First-principles data

compound & theory & remark & result \\
\hline
Zn3Mo on amorphous Al2O3 & r²SCAN & a learned potential made the glass & electrode work function (WF) after interface cleavage 4.126 eV; W_sep (unrelaxed) 0.910 J/m² \\
Pt3Re on amorphous Al2O3 & r²SCAN & a learned potential made the glass & electrode work function (WF) after interface cleavage 5.128 eV; W_sep (unrelaxed) 1.259 J/m² \\
ZrO2 with a RuSi metal gate & r²SCAN & a learned potential made the glass & electrode work function (WF) after interface cleavage 4.543 eV; W_sep (unrelaxed) 1.669 J/m² \\
HfSb on amorphous HfO2 & r²SCAN & a learned potential made the glass & electrode work function (WF) after interface cleavage 3.995 eV; W_sep (unrelaxed) 1.348 J/m² \\
ZrO2 with a crystalline W metal gate, interfacial oxygen 4.5 nm⁻² & r²SCAN & a learned potential made the glass & electrode work function (WF) after interface cleavage 5.726 eV; W_sep (unrelaxed) 4.454 J/m² \\
Co3Zr on amorphous ZrO2 & r²SCAN & a learned potential made the glass & electrode work function (WF) after interface cleavage 3.739 eV; W_sep (unrelaxed) 3.151 J/m² \\
Al2O3 with a Sb metal gate & r²SCAN & a learned potential made the glass & electrode work function (WF) after interface cleavage 4.318 eV; W_sep (unrelaxed) 0.260 J/m² \\
Al2O3 with a crystalline NbW metal gate, interfacial oxygen 4.5 nm⁻² & r²SCAN & a learned potential made the glass & electrode work function (WF) after interface cleavage 4.854 eV; W_sep (unrelaxed) 1.697 J/m² \\
HfSiO4 with an AuTi metal gate & r²SCAN & a learned potential made the glass & electrode work function (WF) after interface cleavage 3.678 eV; W_sep (unrelaxed) 1.751 J/m² \\
V3Pt on amorphous HfSiO4 & r²SCAN & a learned potential made the glass & electrode work function (WF) after interface cleavage 4.046 eV; W_sep (unrelaxed) 1.710 J/m² \\
ZrO2 with a crystalline W3MoN4 metal gate & r²SCAN & a learned potential made the glass & electrode work function (WF) after interface cleavage 3.837 eV; W_sep (unrelaxed) 2.564 J/m² \\
HfO2 with a NbPb metal gate & r²SCAN & a learned potential made the glass & electrode work function (WF) after interface cleavage 4.075 eV; W_sep (unrelaxed) 0.356 J/m² \\
Al2O3 with an AlCd metal gate & r²SCAN & a learned potential made the glass & electrode work function (WF) after interface cleavage 4.058 eV; W_sep (unrelaxed) 1.132 J/m² \\
ZrO2 with a crystalline Pt3W metal gate, interfacial oxygen 2 nm⁻² & r²SCAN & a learned potential made the glass & electrode work function (WF) after interface cleavage 5.846 eV; W_sep (unrelaxed) 3.187 J/m² \\
crystalline IrRu on amorphous ZrO2 with 2 O/nm² between them & r²SCAN & a learned potential made the glass & electrode work function (WF) after interface cleavage 5.785 eV; W_sep (unrelaxed) 1.926 J/m² \\
ZrO2 with a crystalline HfAlN2 metal gate & r²SCAN & a learned potential made the glass & electrode work function (WF) after interface cleavage 3.438 eV; W_sep (unrelaxed) 3.931 J/m² \\
HfO2 with a crystalline Zr3MoN4 metal gate & r²SCAN & a learned potential made the glass & electrode work function (WF) after interface cleavage 2.587 eV; W_sep (unrelaxed) 2.322 J/m² \\
Al2O3 with a crystalline HfC metal gate & r²SCAN & a learned potential made the glass & electrode work function (WF) after interface cleavage 3.975 eV; W_sep (unrelaxed) 1.469 J/m² \\
HfO2 with a crystalline HfAlN2 metal gate, interfacial oxygen 4.5 nm⁻² & r²SCAN & a learned potential made the glass & electrode work function (WF) after interface cleavage 5.418 eV \\
HfO2 with a Sc3In metal gate & r²SCAN & a learned potential made the glass & electrode work function (WF) after interface cleavage 3.193 eV; W_sep (unrelaxed) 3.866 J/m² \\
Al2O3 with a largely disordered La3Ni metal gate, interfacial oxygen 4.5 nm⁻² & r²SCAN & a learned potential made the glass & electrode work function (WF) after interface cleavage 2.722 eV \\
HfO2 with a crystalline NbRh metal gate & r²SCAN & a learned potential made the glass & electrode work function (WF) after interface cleavage 4.213 eV; W_sep (unrelaxed) 3.272 J/m² \\
HfO2 with a largely disordered CuZr metal gate, interfacial oxygen 2 nm⁻² & r²SCAN & a learned potential made the glass & electrode work function (WF) after interface cleavage 3.616 eV; W_sep (unrelaxed) 3.946 J/m² \\
crystalline MoWC2 on amorphous Al2O3 & r²SCAN & a learned potential made the glass & electrode work function (WF) after interface cleavage 4.219 eV; W_sep (unrelaxed) 1.007 J/m² \\
HfO2 with an AgPt metal gate & r²SCAN & a learned potential made the glass & electrode work function (WF) after interface cleavage 4.360 eV; W_sep (unrelaxed) 0.931 J/m² \\
HfO2 with a largely disordered BaHf metal gate, interfacial oxygen 7 nm⁻² & r²SCAN & a learned potential made the glass & electrode work function (WF) after interface cleavage 2.777 eV \\
crystalline AgIr on amorphous ZrO2 with 7 O/nm² between them & r²SCAN & a learned potential made the glass & electrode work function (WF) after interface cleavage 5.339 eV; W_sep (unrelaxed) 2.268 J/m² \\
Al2O3 with a crystalline Ir3Ru metal gate, interfacial oxygen 7 nm⁻² & r²SCAN & a learned potential made the glass & electrode work function (WF) after interface cleavage 6.362 eV; W_sep (unrelaxed) 1.421 J/m² \\
HfO2 with a crystalline Be metal gate, interfacial oxygen 2 nm⁻² & r²SCAN & a learned potential made the glass & electrode work function (WF) after interface cleavage 4.341 eV; W_sep (unrelaxed) 2.555 J/m² \\
crystalline Rh on amorphous ZrO2 with 2 O/nm² between them & r²SCAN & a learned potential made the glass & electrode work function (WF) after interface cleavage 5.652 eV; W_sep (unrelaxed) 1.709 J/m² \\
ZrO2 with a crystalline Mo3VC4 metal gate, interfacial oxygen 2 nm⁻² & r²SCAN & a learned potential made the glass & electrode work function (WF) after interface cleavage 5.045 eV; W_sep (unrelaxed) 2.758 J/m² \\
Be3Mg on amorphous HfO2 & r²SCAN & a learned potential made the glass & electrode work function (WF) after interface cleavage 3.676 eV; W_sep (unrelaxed) 2.702 J/m² \\